DFT results

At the HSE06 ΔSCF on r²SCAN geometries level, a Ga atom (with a share of the trapped electrons; neighbours O at 1.87, 1.90 and 1.91 Å; nearest metal Ga at 2.65 Å; 1.56 Å from the defect) at an O vacancy (charge 0; the missing O was bonded to 3 Ga; nearest metals Ga at 1.5 Å, Ga at 1.6 Å, Ga at 2.2 Å, Ga at 3.1 Å and Zn at 3.5 Å) in amorphous Ga-Zn-O with Ga:Zn = 5:1 (remark: not checked against measurements; a learned potential made the glass) shows a Ga 2p core-level shift (CLS) from the mean Ga binding energy in the pristine film of -1.06 eV. At the r²SCAN ΔSCF level, a Ga atom (neighbours O at 1.84, 1.89, 1.91 and 2.24 Å; H at 1.66 Å; nearest metal Ga at 2.98 Å; 1.66 Å from the defect) at an O vacancy holding one H (charge +1; as H on metal; the missing O was bonded to 2 In and 1 Ga; nearest metals Ga at 1.7 Å, In at 2.2 Å, In at 2.3 Å, In at 3.6 Å and In at 3.7 Å) in amorphous In-Ga-O with In:Ga = 1:1 (remark: not checked against measurements; a learned potential made the glass; without the cell's charged background, about 0.2 eV higher per unit of positive charge) shows a Ga 2p core-level shift (CLS) from the mean Ga binding energy in the pristine film of 0.04 eV.